Au2AgLiNa2C6 in C2
functional: r²SCAN
remark: doubtful
electron effective mass m*: 0.34 mₑ

Ti3Si in Pmmn
functional: GGA-PBEsol
room-temperature resistivity: 66 μΩ cm

TaWTiC3 in P3m1
functional: WC
formation energy from the elements: -0.6 eV/atom

Zn5HgS4Te2 in R3
functional: Stillinger-Weber (force field)
lowest Γ-point phonon frequency excluding acoustic modes (imaginary reported as negative): 73.10 cm-1

Sr3GeO5 in P-43m
functional: BLYP
formation energy from the elements: -2.6 eV/atom

HgSn3Pb2Se6 in Cm
functional: r²SCAN
volumetric mass density: 6.976 g/cm^3
mean NN distance: 2.798 Å
lattice parameter a: 18.66 Å
lattice constant b: 4.286 Å
c-axis length: 9.001 Å
cell angle beta (conventional cell): 107.1 degrees

Ag8CuNi in Cmmm
functional: MACE-MPA-0 (machine-learned potential)
V/N: 17 Å³ per atom

AlLaLi2O4 in I-42m
functional: GGA-PBEsol
formation energy from the elements: -2.8 eV/atom

SnSrF6 in R-3
functional: r2SCAN0
theoretical direct gap Eg,dir: 9.565 eV

AuLa2 in P-3m1
functional: PET-OMat-S (machine-learned potential)
V/N: 33 Å³ per atom

VTiB4 in P6/mmm
functional: GGA-PBEsol
out-of-plane (c-axis) ρλ product: 10.25 10⁻¹⁶ Ω m²

CdZn3S3Se in R3m
functional: HSE
electron effective mass m*: 0.18 mₑ

NbTaMo2C4 in Pmm2, on the lattice of Ti2TaNbC4
functional: GGA-PBEsol
theoretical band-gap energy: 0.0 eV

TiCdN2 in R-3m
functional: MVS
hole effective mass (harmonic mean over directions): 0.344 mₑ

WY2N4 in Fddd, on the lattice of La2WN4
functional: DSH
theoretical direct gap Eg,dir: 2.747 eV

ZnHgCdMgS4 in Pm
functional: HSE
theoretical band-gap energy: 2.2 eV